Calculated properties

| Formula | Space group | System | Method | Remark | Highest Γ-point phonon frequency [cm^-1] |
|---|---|---|---|---|---|
| TlAlF6 | R-3 | - | vdW-DF-cx | without LO-TO splitting | 549 |
| NdIrAs | I41md | - | SevenNet-l3i5 (machine-learned potential) | without LO-TO splitting | 205 |
| Mg₃V₂Se₈ (magnesium vanadium selenide) | R-3m | - | PET-OMAD-S (machine-learned potential) | without LO-TO splitting | 434 |
| hexagonal close-packed Lu | - | uniaxial strain ε = +0.75% along [11-20] | SevenNet-l3i5 (machine-learned potential) | without LO-TO splitting | 95 |